Calculated properties

## URbCs₂Br₈ (space group P2/m, no. 10)
HSE06 results
computed min. direct gap: 1.24 eV

## AgScSeS (space group Cm)
HSE06 results
computed min. direct gap: 2.48 eV
computed fundamental gap including spin–orbit effects: 1.61 eV